## Ge(111):H with one H on every top-layer Ge atom, after uptake of 2.4 HCl per nm², removal of one surface atom as GeH3(g), cell area 1.25 nm²
rev-vdW-DF2//r2SCAN+rVV10 results
remark: not checked against measurements; a rebuilt layer, which a real surface needn't reach; an upper bound
removal energy of the most easily removed site found, with surface species providing any ligands: 2.70 eV